Calculated properties

1. bare (10$\bar{1}$0) face of hexagonal wurtzite ZnO, ligand transfer O* + CCl4 → O-CCl3* + Cl*, which hands Cl to a top Zn atom (originally bonded to 3 O), 1.34 nm² surface cell: r2SCAN+rVV10 net Bader charge on the reacting Zn atom at the saddle point 1.27 e, net Bader charge on the reacting O atom at the saddle point -1.25 e, net Bader charge on the reacting C atom at the saddle point 0.48 e, net Bader charge on the reacting Cl atom at the saddle point -0.58 e
2. bare amorphous InGaZnO4, reaction AlCl3 → AlCl2* + Cl* (dissociative adsorption), 1.16 nm² cell: r2SCAN+rVV10 (remark: one patch of a glass that a learned potential made; charges from the smooth valence density) QTAIM charge on the reacting Zn atom at the transition state 1.23 e, QTAIM charge on the reacting O atom at the transition state -1.43 e, QTAIM charge on the reacting Al atom at the transition state 2.44 e, QTAIM charge on the reacting Cl atom at the transition state -0.67 e